## ordered In₀.₂₅Ga₀.₅Al₀.₂₅As (I4̄2m)
PBEsol results
shear modulus (Hill average): 37.06 GPa
Young's modulus (Hill average): 93.64 GPa
elastic constant C11: 98.90 GPa
elastic constant C12: 48.82 GPa
elastic constant C13: 49.20 GPa

## GaBPSb (P3m1)
PET-OMAD-S (machine-learned potential) results
shear modulus (Hill average): 56.84 GPa
Young's modulus (Hill average): 140.1 GPa
elastic constant C11: 164.2 GPa
elastic constant C12: 60.05 GPa
elastic constant C13: 26.28 GPa
elastic constant C33: 232.4 GPa

## YHf₂B₆ (R3̄m)
PET-OMAD-S (machine-learned potential) results
shear modulus (Hill average): 192.2 GPa
Young's modulus (Hill average): 440.9 GPa
highest zone-centre vibration of the computed cell: 753.2 cm⁻¹
energy of mixing from YB2 and HfB2 in the P6/mmm structure: 7.651 meV/atom
Poisson's ratio (Hill average): 0.147
longitudinal speed of sound in a polycrystal: 7.151 km/s

## MoCo₂Ag (P4/mmm)
MACE-MPA-0 (machine-learned potential) results
shear modulus (Hill average): 70.55 GPa
Young's modulus (Hill average): 187.1 GPa
elastic constant C11: 250.2 GPa
elastic constant C12: 97.60 GPa
elastic constant C13: 173.8 GPa
elastic constant C33: 266.3 GPa

## In₂AlAs₂Sb (I4̄m2)
PET-MAD-S 1.6 (machine-learned potential) results
shear modulus (Hill average): 27.58 GPa
Young's modulus (Hill average): 71.14 GPa
elastic constant C11: 97.66 GPa
elastic constant C12: 28.34 GPa
elastic constant C13: 43.71 GPa
elastic constant C33: 80.79 GPa

## Nb₆InSn (Pm3̄)
PET-OMAD-S (machine-learned potential) results
remark: doubtful: the cell is unstable against strain in DFT
shear modulus (Hill average): 37.21 GPa
Young's modulus (Hill average): 103.1 GPa
Poisson's ratio (Hill average): 0.385
longitudinal speed of sound in a polycrystal: 4.703 km/s
transverse speed of sound in a polycrystal: 2.031 km/s
elastic Debye temperature: 259.7 K

## half-Heusler NbRuSb
PET-OMAD-S (machine-learned potential) results
shear modulus (Hill average): 61.05 GPa
Young's modulus (Hill average): 163.3 GPa
elastic constant C11: 251.5 GPa
elastic constant C12: 125.4 GPa
elastic constant C44: 59.76 GPa
highest zone-centre vibration of the computed cell: 233.6 cm⁻¹

## cubic barium difluoride
PBEsol results
shear modulus (Hill average): 25.95 GPa
Young's modulus (Hill average): 68.41 GPa
elastic constant C11: 96.71 GPa
elastic constant C12: 45.53 GPa
elastic constant C44: 26.20 GPa
Poisson's ratio (Hill average): 0.318
experiment: shear modulus 25.2 GPa, Young's modulus 65 GPa (cubic, polycrystal, 293 K), C11 89.1 GPa (single crystal, 300 K, adiabatic), C12 41.57 GPa (single crystal, 298 K), C44 25.35 GPa (fluorite, single crystal, 300 K, ultrasonic), Poisson's ratio 0.31 (cubic, polycrystal, 293 K)

## delafossite LaCuO2 (R-3m)
PBEsol results
shear modulus (Hill average): 26.64 GPa
Young's modulus (Hill average): 74.03 GPa
elastic constant C11: 166.2 GPa
elastic constant C12: 72.10 GPa
elastic constant C13: 81.67 GPa

## MgGeN₂ (magnesium germanium nitride) (P3m1)
PBEsol results
shear modulus (Hill average): 71.84 GPa
Young's modulus (Hill average): 183.9 GPa
elastic constant C11: 251.4 GPa
elastic constant C12: 97.85 GPa
elastic constant C13: 68.17 GPa

## BeHgS₂ (P4̄m2)
PBEsol results
shear modulus (Hill average): 31.33 GPa
Young's modulus (Hill average): 82.66 GPa
highest zone-centre vibration of the computed cell: 530.6 cm⁻¹
Poisson's ratio (Hill average): 0.319
longitudinal speed of sound in a polycrystal: 4.454 km/s
transverse speed of sound in a polycrystal: 2.296 km/s

## ordered Ge₀.₁₂₅Si₀.₈₇₅ (P3m1)
PET-OMAD-S (machine-learned potential) results
shear modulus (Hill average): 48.39 GPa
Young's modulus (Hill average): 121.5 GPa
elastic constant C11: 150.9 GPa
elastic constant C12: 54.49 GPa
elastic constant C13: 37.90 GPa
elastic constant C33: 184.4 GPa

## HfTiB2 (P4/mmm)
PET-OMat-S (machine-learned potential) results
shear modulus (Hill average): 50.63 GPa
Young's modulus (Hill average): 138.7 GPa
elastic constant C11: 248.8 GPa
elastic constant C12: 211.1 GPa
elastic constant C13: 75.51 GPa
elastic constant C33: 380.0 GPa

## Ga₂InAs₂Sb (I4̄m2)
PET-OMAD-S (machine-learned potential) results
shear modulus (Hill average): 28.24 GPa
Young's modulus (Hill average): 72.19 GPa
elastic constant C11: 97.84 GPa
elastic constant C12: 22.18 GPa
elastic constant C13: 41.95 GPa
elastic constant C33: 80.12 GPa

## LiPF₆ (lithium hexafluorophosphate) (R3̄)
PBEsol results
shear modulus (Hill average): 19.11 GPa
Young's modulus (Hill average): 43.61 GPa
elastic constant C11: 38.56 GPa
elastic constant C12: -0.86 GPa
elastic constant C13: 15.15 GPa

## hexagonal lanthanum oxysulphide
PET-OMAD-S (machine-learned potential) results
shear modulus (Hill average): 41.95 GPa
Young's modulus (Hill average): 109.5 GPa
Poisson's ratio (Hill average): 0.305
longitudinal speed of sound in a polycrystal: 5.085 km/s
transverse speed of sound in a polycrystal: 2.692 km/s
elastic Debye temperature: 332.2 K